{"formula": "Si–Si scission by NH2O⁻(aq) at SiH2-Si in a Si(100) cluster model (edge site, H-terminated Si10 cage)", "case": "associative pathway, 3 additional explicit waters, etchant concentration 1 mol/L", "xc": "ωB97M-V/SMD//B3LYP-D4", "remark": "this method missed its lab check", "gas-phase electronic part of the Gibbs energy barrier at 25 °C [kJ/mol]": 37.6, "continuum solvation part of the Gibbs energy barrier at 25 °C [kJ/mol]": 14.9, "zero-point part of the Gibbs energy barrier at 25 °C [kJ/mol]": -8.7, "thermal enthalpy part of the Gibbs energy barrier at 25 °C [kJ/mol]": -4.7, "entropic (-TΔS) part of the Gibbs energy barrier at 25 °C [kJ/mol]": 10.7}
{"formula": "the aqueous cleavage of the Si-O bond of SiH2(SiH3)-OH (a cluster model of silicon) by acid hydrolysis with H3O⁺", "case": "3 further explicit waters, etchant at 1 mol/L, associative path", "xc": "ωB97M-V/SMD//B3LYP-D4", "remark": "this method missed its lab check; probably too high, as the hydronium must stay beside the bond", "gas-phase electronic part of the Gibbs energy barrier at 25 °C [kJ/mol]": -52.9, "continuum solvation part of the Gibbs energy barrier at 25 °C [kJ/mol]": 40.4, "zero-point part of the Gibbs energy barrier at 25 °C [kJ/mol]": 11.6, "thermal enthalpy part of the Gibbs energy barrier at 25 °C [kJ/mol]": -0.5, "entropic (-TΔS) part of the Gibbs energy barrier at 25 °C [kJ/mol]": 50.0}
{"formula": "solution-phase oxidation by HO2⁻ of the Si–Si linkage in SiH(SiH3)2–SiH3 (a cluster mimicking silicon, with water as solvent)", "case": "1 extra explicit H2O, etchant concentration 1 mol/L, multi-step oxidative route", "xc": "ωB97M-V/SMD//B3LYP-D4", "remark": "this method missed its lab check; with so few waters the barrier may be far off", "gas-phase electronic part of the Gibbs energy barrier at 25 °C [kJ/mol]": -159.3, "continuum solvation part of the Gibbs energy barrier at 25 °C [kJ/mol]": 138.8, "zero-point part of the Gibbs energy barrier at 25 °C [kJ/mol]": 3.4, "thermal enthalpy part of the Gibbs energy barrier at 25 °C [kJ/mol]": 0.8, "entropic (-TΔS) part of the Gibbs energy barrier at 25 °C [kJ/mol]": 45.9}